LaNi$_2$P$_2$ (space group I4/mmm) was studied in rSCAN, where its electronic density of states near the Fermi level (within about 0.4 eV) equals 0.428 states/eV per atom. A V$_\text{Si}^{0}$ center (site 6 of 6) in C$_3$GeSi$_6$ (space group Cm) (30 atoms per supercell) was studied in DFT (PBEsol), where its electronic density of states near the Fermi level (within about 0.4 eV) equals 0.179 states/eV per atom. Al$_3$Ge (space group P6$_3$/mmc) was studied in PBE+D3(BJ), where its electronic density of states near the Fermi level (within about 0.4 eV) equals 0.438 states/eV per atom. Within LAK, MgB2Si2 (space group Pnnm) is found to have an electronic density of states near the Fermi level (within about 0.4 eV) of 0.173 states/eV per atom. Within DFT (PBE), InGaPSb (space group R3m) is found to have an electronic density of states near the Fermi level (within about 0.4 eV) of 0.157 states/eV per atom. A Li$_\text{Pt}$ center (4-fold site) in jacutingaite (HgPt$_2$Se$_3$) (1/12 substitution) was studied in DFT (r2SCAN), where its electronic density of states near the Fermi level (within about 0.4 eV) equals 0.241 states/eV per atom. Within DFT (r2SCAN), an As$_\text{Se}$ center in cuprous selenide (Cu$_2$Se) (space group Cmcm) (doped with 25% arsenic) is found to have an electronic density of states near the Fermi level (within about 0.4 eV) of 0.179 states/eV per atom. A Cu$_\text{Pt}$ center (6-fold site) in LaPt$_5$ (space group P6/mmm) (doped with 10% copper) was studied in DFT (PBE), where its electronic density of states near the Fermi level (within about 0.4 eV) equals 0.674 states/eV per atom.